Calculated properties

crystal	case	functional	remark	net Rh gain per ALD cycle at a substrate temperature of 300 °C [atoms/nm²]
thermal ALD of Rh on Rh(111) from RhF6, then Zn(C2H5)2	doses: 10 Pa for 2 s then 100 Pa for 10 s, with 5 s purges	a mean-field microkinetic model on optB88-vdW//rev-vdW-DF2 (worse than guessing on published processes)	this model missed its lab check; no growth of Rh, with solid C favoured; that may be false, as this functional puts deposition too far uphill; the outcome rests on a by-product's vapour pressure, which is very unsure; a gap in growth may be false, as a full layer can jam in the model; the cycles swing, perhaps falsely, and their mean is taken	0.062